EAM (force field) run on Al4CuAg2 [R3m, #160], biaxially strained by -3% in the (0001) plane (remark: doubtful: it relaxed to a cell whose proportions differ from the given one's by over 8%) finished: average volume per atom = 15.6 Å^3/atom
optB86b-vdW run on Cu4NiCo5 [P3m1, #156] (remark: doubtful: it includes the strain energy of another functional's geometry) finished: heat of formation = 0.09 eV per atom
PBEsol run on Mg3Fe2Ce [P6/mmm, #191] (remark: doubtful) finished: electronic density of states near the Fermi level (within about 0.4 eV) = 2.032 states/eV per atom, maximum local spin moment = 2.445 Bohr magnetons
PBEsol run on Ta4Pd3Au [Pm], +0.5% biaxial strain in the (100) plane finished: electronic density of states near the Fermi level (within about 0.2 eV) = 0.677 states/eV per atom
PBEsol run on Hg6S3Se2Te [R3m, #160] finished: heat of formation = -0.16 eV per atom
r2SCAN run on Mo3CrV8 [C2/m, #12], biaxially strained by +1% in the (100) plane finished: longest V–X distance (X = first-shell neighbor) = 3.096 Å, out-of-plane strain normal to (100) = -1.060 %
MEAM (force field) run on Ni7Pt [Cmmm, #65], biaxially strained by +1.6% in the (001) plane finished: average volume per atom = 11.6 Å^3/atom
r2SCAN run on Hf2AuNiCu2In2 [P-4m2] finished: electronic density of states near the Fermi level (within about 0.2 eV) = 0.213 states/eV per atom, Hill shear modulus = 50.80 GPa, E_Hill = 136.4 GPa, elastic stiffness coefficient c11 = 230.9 GPa, elastic stiffness coefficient c12 = 73.10 GPa, elastic stiffness coefficient c13 = 130.3 GPa
r2SCAN run on CoLaH6 [R-3m, #166] finished: elastic stiffness coefficient c44 = 40.87 GPa, frequency of the highest optical mode at Γ in the computed cell = 1974 cm^-1, Poisson's ratio (Voigt–Reuss–Hill average) = 0.233, longitudinal wave speed cL in a polycrystal = 5.292 km/s, S-wave velocity of the polycrystalline material = 3.122 km/s, elastic-constant Debye temperature TD = 506.0 K
PET-MAD-S 1.6 (machine-learned potential) run on NiCuO2 [I4122, #98], +3% biaxial (100) strain at constant perpendicular cell length finished: E_strain = 25.34 meV/atom, avg. in-plane stress (+ = tension) = 12.34 GPa
HSE06 run on Cu4NaRbCl4I2 [Pm, #6] finished: heat of formation = -1.00 eV per atom
HSE06+D3 run on TiBr2Cl [Amm2] finished: calculated bandgap energy = 1.70 eV